DFT results

Compound; Symmetry; System; Theory; Remark; E_form [eV atom⁻¹]
cubic ordered HgTe0.75S0.25; P-43m; -; r²SCAN; -; -0.18
Pb2Sn2TeSe3; I4/mmm; -; SCAN; doubtful: it includes the strain energy of another functional's geometry; -0.41
K2Ga3; I4/mmm; -; PET-MAD-S 1.6 (machine-learned potential); -; -0.24
tetragonal TiSnO4; I-4m2; -; GGA-PBEsol; -; -2.39
cubic MnCoFe4O8; F-43m; -; GGA-PBE; doubtful: it includes the strain energy of another functional's geometry; -1.27
HfZrSi2O8; I-4m2; -; SCAN; -; -3.53
ZrTi2C; P63/mmc; -; PW91; doubtful: it includes the strain energy of another functional's geometry; -0.51
RuNiGeSi; Pmn21; -; GGA-PBEsol; -; -0.50
monoclinic FeTaSe4; Cm; two-dimensional structure, number of layers: 1; r2SCAN+rVV10; -; -0.47
rhombohedral GaAl2N3; R3; -; PET-OMAD-S+D3(BJ) (machine-learned potential); -; -1.26
CoNi2Sn2S2; C2/m; -; GGA-PBE; doubtful: it includes the strain energy of another functional's geometry; -0.34
In2SeS; P63mc; sheet, 1 layer; r2SCAN+D3(BJ); doubtful: it includes the strain energy of another functional's geometry; -0.66